Computed values

According to r2SCAN+rVV10, the reaction InMe3 → C3H8In* + H* (by C-H scission, with the H going to the surface's N; InMe3 = trimethylindium) on bare TiN(100) (1.16 nm² cell) has a QTAIM charge of the reacting Ti atom at the transition state of 1.89 e, a QTAIM charge of the reacting N atom at the transition state of -1.74 e, a QTAIM charge of the reacting C atom at the transition state of -0.80 e and a QTAIM charge of the reacting H atom at the transition state of 0.36 e.